Calculated properties

We ran r2SCAN+rVV10 on CdIn$_{4}$Sb$_{4}$S(0001) in R3m (Sb termination above In, Sb, In, Sb, In and Sb) and found that its vacuum work function is 5.70 eV.
We ran r2SCAN on Ca$_{3}$Pd$_{2}$Ag(001) in P4/mmm (Ca termination above Pd, Ca and Pd) and found that its vacuum work function is 2.88 eV.
We ran r2SCAN on BaAu$_{2}$Sn$_{2}$(100) in P4/nmm (BaAu$_{2}$Sn$_{2}$ termination above BaAu$_{2}$Sn$_{2}$) and found that its vacuum work function is 3.77 eV.
When La$_{3}$CS$_{2}$(111) in Fddd (LaS termination above S) is calculated with r2SCAN, the vacuum work function is 3.16 eV.